First-principles data

Formula & Space group & Theory & Remark & Bulk over shear modulus & Longitudinal sound speed [km/s] & Transverse sound speed [km/s] & Mean sound speed [km/s] & Debye temperature [K] & Minimum lattice thermal conductivity [W/(m K)] \\
\hline
YCu2Ga5 intermetallic & Immm & DFT (r2SCAN) & metallic, and in good metals electrons carry most of the heat & 2.07 & 4.69 & 2.54 & 2.84 & 331 & 0.84 \\